[WC] AgLuSi in P6̄2m, No. 189, [11̄00]–[112̄0] shear strain: +3.38%: density of states N(E) averaged over approximately EF ± 0.2 eV = 0.153 states/eV per atom
[HSE06] CoC4N2H4Cl2 in Cmmm: calculated Eg = 2.04 eV
[r2SCAN] Pt₅Pd in C2/m, No. 12, -1.5% strain applied along the [010] axis: cell volume per atom = 15.2 Å³/atom
[r2SCAN] In₄Co₆PdAu in P3m1, No. 156: calculated Eg = 0.00 eV
[HLE16] V₂Ca₃O₈ in C2/m, No. 12, -2.25% strain applied along the [010] axis (remark: doubtful): electron effective mass m* = 3.22 m0
[MS-B86bl] Pd₈Ta in I4/mmm, No. 139: density of states N(E) averaged over approximately EF ± 0.2 eV = 0.799 states/eV per atom
[SevenNet-0 (machine-learned potential)] NaO2Cl in Cmcm (remark: doubtful: it relaxed to a cell whose proportions differ from the given one's by over 8%): formation enthalpy = -0.66 eV atom⁻¹ [observed: NaO2Cl (C2/c): formation enthalpy -307.02 kJ/mol (298 K)]
[MACE-MPA-0 (machine-learned potential)] ordered In₀.₇₅Ga₀.₂₅N in P3m1, No. 156 (remark: without LO-TO splitting): maximum zone-center phonon frequency (no LO-TO splitting) = 617 1/cm